We ran r2SCAN meta-GGA on InAs (F-43m, #216) (stretched equally in all directions within (110), thickness unconstrained) and found that its length of the most stretched In–As bond at 0% biaxial strain is 2.646 angstrom, its length of the most stretched In–As bond at 0.8% biaxial strain is 2.659 angstrom, its length of the most stretched In–As bond at 2% biaxial strain is 2.681 angstrom, its length of the most stretched In–As bond at 4% biaxial strain is 2.722 angstrom, its length of the most stretched In–As bond at 6% biaxial strain is 2.766 angstrom and its length of the most stretched In–As bond at 8% biaxial strain is 2.814 angstrom.